Simulation summary

Formula, Case, Theory, Remark, Density of states within about 0.4 eV of the Fermi energy [states/eV per atom]
SnWS2Se2, "Te dopant on a Se site (2-fold site) in a sheet, 12.5% Te substitution", GGA-PBEsol, doubtful, 0.353